When ullmannite-type IrSbSe in #198 (carriers: electrons) is calculated with hybrid DFT (HSE06), the smallest principal electron effective mass (HSE06) is 1.44 m_0, the effective mass m* of electrons along the axis of largest mass from the HSE06 hybrid functional is 1.44 m_0, the assured m*_DOS,e (HSE06) is 1.91 m_0, the HSE06 conduction-band complexity factor is 4.1, the assured n-type complexity factor calculated with the HSE06 hybrid functional is 3.3 and the minimum vertical separation between the two lowest conduction bands near the CBM (HSE06) is 0.00 eV.